Simulation summary

[DFT (r2SCAN)] Mn2FePt2Ni7 intermetallic (Cmmm), neutral Fe antisite on the Pt site (FePt), 24-atom cell: mean outward relaxation of the nearest neighbours around the defect = -0.030 Å, maximum host-atom displacement = 0.065 Å
[DFT (r2SCAN)] HfZrCu2Sn4 intermetallic (P4mm), neutral Zr monovacancy (VZr), 32-atom cell: mean outward relaxation of the nearest neighbours around the defect = -0.004 Å, maximum host-atom displacement = 0.153 Å
[DFT (r2SCAN)] barium lanthanum manganese sulfide BaLaMn2S5 (P4/mmm), neutral La monovacancy (VLa), 36-atom cell (remark: not the ground state): mean outward relaxation of the nearest neighbours around the defect = 0.193 Å, maximum host-atom displacement = 0.367 Å
[DFT (r2SCAN)] B4P2AsSb (Pmm2), neutral B-on-P antisite, 32-atom cell: mean outward relaxation of the nearest neighbours around the defect = -0.157 Å, maximum host-atom displacement = 0.201 Å
[DFT (r2SCAN)] aluminum selenide Al2Se3 (I4_1md), neutral Se monovacancy (VSe) (2-fold site), 30-atom cell: mean outward relaxation of the nearest neighbours around the defect = -0.172 Å, maximum host-atom displacement = 0.194 Å
[DFT (r2SCAN)] silver copper vanadium selenide AgCu2VSe4 (P-42m), neutral Ag antisite on the vanadium site (Ag_V), 32-atom cell: mean outward relaxation of the nearest neighbours around the defect = 0.239 Å, maximum host-atom displacement = 0.241 Å
[DFT (r2SCAN)] Ag2Cu5Al5 intermetallic (P3m1), neutral Ag monovacancy (VAg) (next to 9 Ag and 3 Al), 48-atom cell: mean outward relaxation of the nearest neighbours around the defect = -0.027 Å, maximum host-atom displacement = 0.070 Å
[DFT (r2SCAN)] TiCu2Al intermetallic (P2/m), neutral Ti monovacancy (VTi), 36-atom cell: mean outward relaxation of the nearest neighbours around the defect = -0.090 Å, maximum host-atom displacement = 0.478 Å
[DFT (r2SCAN)] rubidium cadmium iridium chloride RbCdIrCl6 (P312), neutral Cl monovacancy (VCl), 27-atom cell: mean outward relaxation of the nearest neighbours around the defect = 0.133 Å, maximum host-atom displacement = 0.416 Å
[DFT (r2SCAN)] CrPt2Al intermetallic (P4/mmm), neutral Al antisite on the Cr site (AlCr), 32-atom cell: mean outward relaxation of the nearest neighbours around the defect = -0.016 Å, maximum host-atom displacement = 0.054 Å
[DFT (r2SCAN)] In3SbSe2 (I4/mmm), neutral In antisite on the Se site (InSe), 30-atom cell: mean outward relaxation of the nearest neighbours around the defect = 0.027 Å, maximum host-atom displacement = 0.145 Å
[DFT (r2SCAN)] niobium platinum silicide Nb2PtSi2 (C2/m), neutral Pt monovacancy (VPt), 30-atom cell: mean outward relaxation of the nearest neighbours around the defect = -0.184 Å, maximum host-atom displacement = 0.229 Å
[DFT (r2SCAN)] Hg2Zn3Se4Te (R3m), neutral Zn-on-Te antisite, 40-atom cell: mean outward relaxation of the nearest neighbours around the defect = -0.040 Å, maximum host-atom displacement = 0.075 Å
[DFT (r2SCAN)] Tl5Te2Br (I4/mcm), neutral Tl vacancy (6-fold site), 32-atom cell: mean outward relaxation of the nearest neighbours around the defect = 0.012 Å, maximum host-atom displacement = 0.233 Å
[DFT (r2SCAN)] Y2PdGa7 intermetallic (P-4m2), neutral Ga antisite on the Y site (GaY), 30-atom cell: mean outward relaxation of the nearest neighbours around the defect = 0.003 Å
[DFT (r2SCAN)] Y2Au2Sn intermetallic (P4_2/mnm), neutral Y monovacancy (VY) (site 2 of 2), 40-atom cell (remark: doubtful: a label or description may not fit the structure that was computed): mean outward relaxation of the nearest neighbours around the defect = 0.002 Å, maximum host-atom displacement = 0.417 Å
[DFT (r2SCAN)] La5Pd5Zn2 intermetallic (C2/m), neutral Pd antisite on the Zn site (PdZn), 36-atom cell: mean outward relaxation of the nearest neighbours around the defect = 0.164 Å, maximum host-atom displacement = 0.375 Å
[DFT (r2SCAN)] Ca3Al3Si2TaO14 (P321), neutral Ca vacancy, 46-atom cell: mean outward relaxation of the nearest neighbours around the defect = 0.191 Å, maximum host-atom displacement = 0.471 Å
[DFT (r2SCAN)] scandium indium nitride Sc3InN4 (Cmmm), neutral In antisite on the Sc site (InSc) (site 3 of 3), 32-atom cell: mean outward relaxation of the nearest neighbours around the defect = 0.051 Å, maximum host-atom displacement = 0.082 Å
[DFT (r2SCAN)] Ca2VO3 (Immm), neutral O vacancy (site 1 of 2), 36-atom cell: mean outward relaxation of the nearest neighbours around the defect = 0.018 Å, maximum host-atom displacement = 0.021 Å
[r2SCAN+D3(BJ)] Hf3VS8 (P2/m), neutral S vacancy (site 2 of 4), 24-atom cell: mean outward relaxation of the nearest neighbours around the defect = 0.055 Å, maximum host-atom displacement = 0.060 Å
[DFT (r2SCAN)] Mg2ScAu4Al intermetallic (R-3m), neutral Al monovacancy (VAl), 32-atom cell: mean outward relaxation of the nearest neighbours around the defect = 0.091 Å, maximum host-atom displacement = 0.113 Å
[DFT (r2SCAN)] Sc5Bi4Te (I4/m), neutral Bi vacancy, 30-atom cell: mean outward relaxation of the nearest neighbours around the defect = 0.044 Å, maximum host-atom displacement = 0.059 Å
[DFT (r2SCAN)] magnesium scandium ruthenium carbide MgSc2RuC (P4/mmm), neutral Mg monovacancy (VMg), 30-atom cell: mean outward relaxation of the nearest neighbours around the defect = -0.092 Å, maximum host-atom displacement = 0.150 Å
[DFT (r2SCAN)] In5N2P2Sb (I-4m2), neutral In monovacancy (VIn) (next to 4 P), 30-atom cell: mean outward relaxation of the nearest neighbours around the defect = -0.332 Å, maximum host-atom displacement = 0.347 Å
[DFT (r2SCAN)] Au12CuIn3 intermetallic (P4/mmm), neutral Cu antisite on the In site (CuIn) (site 1 of 2), 32-atom cell: mean outward relaxation of the nearest neighbours around the defect = -0.058 Å, maximum host-atom displacement = 0.091 Å
[DFT (r2SCAN)] hafnium titanium niobium nitride Hf3TiNbN5 (R3m), neutral Nb monovacancy (VNb), 40-atom cell: mean outward relaxation of the nearest neighbours around the defect = 0.032 Å, maximum host-atom displacement = 0.101 Å
[DFT (r2SCAN)] iridium boride IrB3 (P6_3/mmc), neutral B monovacancy (VB) (6-fold site), 32-atom cell: mean outward relaxation of the nearest neighbours around the defect = -0.001 Å, maximum host-atom displacement = 0.106 Å
[r2SCAN+rVV10] TaMo2Se2Te4 (P3m1), neutral Mo-on-Ta antisite, 36-atom cell: mean outward relaxation of the nearest neighbours around the defect = -0.026 Å, maximum host-atom displacement = 0.043 Å
[hybrid DFT (HSE06)] sodium aluminum selenide NaAlSe2 (C2/m), neutral Al monovacancy (VAl), 32-atom cell: mean outward relaxation of the nearest neighbours around the defect = -0.243 Å, maximum host-atom displacement = 1.471 Å
[DFT (r2SCAN)] Ta4WCr (P4/mmm), neutral Ta vacancy (next to 1 Cr, 9 Ta and 4 W), 24-atom cell: mean outward relaxation of the nearest neighbours around the defect = -0.034 Å, maximum host-atom displacement = 0.093 Å
[DFT (r2SCAN)] potassium lanthanum titanium oxide KLaTi2O6 (Imm2), neutral La monovacancy (VLa), 40-atom cell: mean outward relaxation of the nearest neighbours around the defect = 0.147 Å, maximum host-atom displacement = 0.476 Å